Formula, Case, Theory, Remark, "Energy of the transition state less that on the clean surface, both relative to the gas [eV]"
surface reaction N2H4(ads) → NH2NH(ads) + H(ads) on Cp-covered Mo(110) (1.7 Cp nm⁻²), lateral cell area: 1.75 nm², rev-vdW-DF2, this method missed its lab check on clean surfaces' barriers; the clean surface's cell may differ in width, 0.18
reaction Ru(C2H5)Cp(CO)2* → Ru(C2H5)(CO)2* + (Cp)* on Ru(0001) precovered with 7.5 NH per nm², lateral cell area: 1.59 nm², RPBE//rev-vdW-DF2, the clean surface's value is doubtful; it binds differently on the clean surface, 1.91